When In4Ga3AlN8 (No. 6) is calculated with PET-OMat-S+D3(BJ) (machine-learned potential), the min. optical phonon freq. at Γ (imag. as negative) is 72.33 cm⁻¹.
We ran MACE-MPA-0 (machine-learned potential) on K4BiAsCl12 (No. 166) and found that its min. optical phonon freq. at Γ (imag. as negative) is -48.63 cm⁻¹.
When Na2AgI3 (P-3m1) (-0.8% biaxial strain in the (0001) plane) is calculated with DFT-PBEsol, the min. optical phonon freq. at Γ (imag. as negative) is 40.18 cm⁻¹.
We ran DFT (r2SCAN) on AlBAs2 (No. 160) and found that its min. optical phonon freq. at Γ (imag. as negative) is 95.92 cm⁻¹.
We ran PET-MAD-S 1.6 (machine-learned potential) on Ti2Ag (No. 139) and found that its min. optical phonon freq. at Γ (imag. as negative) is 126.8 cm⁻¹.
We ran DFT (LDA) on NiPt2 (Fm-3m) and found that its min. optical phonon freq. at Γ (imag. as negative) is 130.6 cm⁻¹.
We ran DFT (LDA) on α-titanium nitride bromide (+1.5% biaxial strain in the (001) plane) and found that its min. optical phonon freq. at Γ (imag. as negative) is 76.41 cm⁻¹.
We ran DFT (r2SCAN) on δ-AuSn (P63/mmc) and found that its min. optical phonon freq. at Γ (imag. as negative) is 49.35 cm⁻¹.
When CuAu-ordered InGaSb2 (No. 115) (+2.4% uniaxial strain along [100], other dimensions held) is calculated with DFT-PBEsol, the min. optical phonon freq. at Γ (imag. as negative) is 43.89 cm⁻¹.
We ran PET-OMAD-S (machine-learned potential) on ZrSn3Se8 (R-3m) and found that its min. optical phonon freq. at Γ (imag. as negative) is 42.53 cm⁻¹.
We ran PBE+D3(BJ) on tungsten(IV) sulfide (WS2) (No. 194) (-1% uniaxial strain along [11-20]) and found that its min. optical phonon freq. at Γ (imag. as negative) is 29.26 cm⁻¹.
We ran DFT-PBE on SnSiC2 (No. 186) (-0.8% biaxial strain in the (0001) plane) and found that its min. optical phonon freq. at Γ (imag. as negative) is 82.44 cm⁻¹.